- OH-terminated α-cristobalite SiO2(101), 4.9 single SiOH/nm², reaction O-Ti(C5Me5)(OMe)2* + O3 → O-Ti(OMe)2(C5Me5O3)* (oxidant's insertion; following O-H* + Ti(C5Me5)(OMe)3 → O-Ti(C5Me5)(OMe)2* + MeOH; the grafted Ti is bonded to one O of the surface), 1.63 nm² cell: r2SCAN+rVV10 (remark: not checked against measurements) binding energy before reaction (negative if bound) -0.44 eV, reaction energy relative to the separated reactants -0.97 eV
- Si(100)-(2×1), with one H on each dimer atom, etch step I2(g) → I (held as an anion, near the surface but with no covalent bond to it) + I (on a further Si), with the surface's Si-Si parted, and Si-H formed (the first reaction of I2 near the Si-Si back bond of (*Si)SiI3; once the site has reacted with 2 HI), 1.18 nm² cell: r2SCAN+rVV10 (remark: not checked against measurements) binding energy of the reactant to the surface (negative if bound) -0.51 eV, reaction energy from separated reactants to product 0.11 eV